initially bare Cu(100), after adsorbing 15.8 Cl per nm², 1.01 nm² cell by r2SCAN+rVV10 (remark: a rebuilt layer, which a real surface needn't reach) -> mean Bader charge before modification of surface Cu bonded to 1 Cl of the added atoms 0.00 e, Q_Bader (mean, after modification) of surface Cu bonded to 1 added Cl 0.17 e, average backbond length to Cu before the modification for surface Cu bound to 1 of the added Cl (intact backbonds only) 2.511 Å, post-modification average Cu–Cu back-bond distance (unbroken bonds) at surface Cu sites with 1 added Cl 2.511 Å